Within DFT-r2SCAN, Au4Cu3In (space group Fmmm) is found to have a volumetric mass density of 14.39 g/cm³, a mean nearest-neighbour distance of 2.707 Å and an average nearest-neighbor distance around In (CN = 12) of 2.887 Å.
Pd2NiPt3Si4 (space group Amm2) was studied in DFT-r2SCAN, where its volumetric mass density equals 11.65 g/cm³, its mean nearest-neighbour distance equals 2.454 Å, its lattice parameter a equals 2.982 Å, its b equals 9.645 Å, its c lattice constant equals 9.602 Å and its average nearest-neighbor distance around Ni (CN = 13) equals 2.680 Å.
Within DFT-PBEsol, Hf2Nb7C6 (space group P1) is found to have a volumetric mass density of 9.170 g/cm³, a mean nearest-neighbour distance of 2.176 Å, a lattice parameter a of 5.482 Å, a b of 5.485 Å, a c lattice constant of 7.722 Å and an average nearest-neighbor distance around Hf (CN = 3) of 2.247 Å.
Within DFT-r2SCAN, ZrTi5Co4Si6 (space group Amm2) is found to have a volumetric mass density of 5.544 g/cm³, a mean nearest-neighbour distance of 2.379 Å, a lattice parameter a of 12.33 Å, a b of 3.663 Å, a c lattice constant of 9.748 Å and an average nearest-neighbor distance around Zr (CN = 15) of 2.990 Å.
Ta6Nb6Pd3Pt (space group R3) was studied in DFT-r2SCAN, where its volumetric mass density equals 12.95 g/cm³, its mean nearest-neighbour distance equals 2.652 Å, its lattice parameter a equals 7.312 Å, its c lattice constant equals 17.92 Å, its average nearest-neighbor distance around Pt (CN = 12) equals 2.885 Å and its average nearest-neighbor distance around Pd (CN = 12) equals 2.893 Å.
Ir2Rh3Pt2 (space group C2/m) was studied in DFT-r2SCAN, where its volumetric mass density equals 17.99 g/cm³, its mean nearest-neighbour distance equals 2.694 Å, its lattice parameter a equals 8.619 Å, its b equals 3.850 Å, its c lattice constant equals 6.088 Å and its angle β between the conventional lattice vectors a and c equals 98.23 °.
Within DFT-r2SCAN, Pb2Sn8SeSTe8 (space group Cmmm) is found to have a volumetric mass density of 6.560 g/cm³, a mean nearest-neighbour distance of 3.109 Å, a lattice parameter a of 6.298 Å, a b of 31.86 Å, a c lattice constant of 6.297 Å and an average nearest-neighbor distance around Se (CN = 6) of 3.128 Å.
Hf4Ta4TeSe3 (space group I4mm) was studied in r2SCAN+D3(BJ), where its volumetric mass density equals 12.07 g/cm³, its mean nearest-neighbour distance equals 2.758 Å, its lattice parameter a equals 4.962 Å, its c lattice constant equals 20.13 Å, its average nearest-neighbor distance around Se (CN = 5) equals 2.722 Å and its average nearest-neighbor distance around Te (CN = 5) equals 2.931 Å.
InAlGa2P2Sb2 (space group P1) was studied in DFT-r2SCAN, where its volumetric mass density equals 4.758 g/cm³, its mean nearest-neighbour distance equals 2.471 Å, its lattice parameter a equals 5.910 Å, its b equals 5.923 Å, its c lattice constant equals 7.165 Å and its average nearest-neighbor distance around Ga (CN = 4) equals 2.517 Å.
Within DFT-r2SCAN, V2ZrCrN4 (space group Pmmm) is found to have a volumetric mass density of 6.271 g/cm³, a mean nearest-neighbour distance of 2.107 Å, a lattice parameter a of 3.045 Å, a b of 4.383 Å, a c lattice constant of 5.975 Å and an average nearest-neighbor distance around V (CN = 6) of 2.153 Å.
Within DFT-r2SCAN, Ca2Pd2Al4SiGe (space group Amm2) is found to have a volumetric mass density of 4.448 g/cm³, a mean nearest-neighbour distance of 2.622 Å, a lattice parameter a of 5.743 Å, a b of 5.736 Å, a c lattice constant of 11.37 Å and an average nearest-neighbor distance around Ge (CN = 5) of 2.630 Å.
Within DFT-HSE06, Pb4Sn2S2Te3Se (space group Amm2) is found to have a volumetric mass density of 7.044 g/cm³, a mean nearest-neighbour distance of 2.908 Å, a lattice parameter a of 6.258 Å, a b of 6.258 Å, a c lattice constant of 19.17 Å and an average nearest-neighbor distance around Se (CN = 6) of 3.194 Å.
CsRb3Sn4Bi4 (space group Cm) was studied in DFT-r2SCAN, where its volumetric mass density equals 5.610 g/cm³, its mean nearest-neighbour distance equals 3.264 Å, its lattice parameter a equals 28.83 Å, its b equals 4.588 Å, its c lattice constant equals 7.911 Å and its angle β between the conventional lattice vectors a and c equals 105.9 °.
Within DFT-r2SCAN, HfNb2MoO6 (space group R3) is found to have a volumetric mass density of 7.898 g/cm³, a mean nearest-neighbour distance of 2.078 Å, a lattice parameter a of 5.020 Å, a c lattice constant of 16.07 Å and an average nearest-neighbor distance around Nb (CN = 6) of 2.127 Å.
Pt2Co3Ni2Al7 (space group P2/m) was studied in DFT-r2SCAN, where its volumetric mass density equals 8.311 g/cm³, its mean nearest-neighbour distance equals 2.493 Å, its lattice parameter a equals 6.462 Å, its b equals 2.986 Å, its c lattice constant equals 9.133 Å and its angle β between the conventional lattice vectors a and c equals 98.06 °.
Within DFT-HSE06, Ag2Al2TeSe3 (space group C2) is found to have a volumetric mass density of 5.028 g/cm³, a mean nearest-neighbour distance of 2.494 Å, a lattice parameter a of 12.67 Å, a b of 6.054 Å, a c lattice constant of 6.165 Å and an angle β between the conventional lattice vectors a and c of 117.6 °.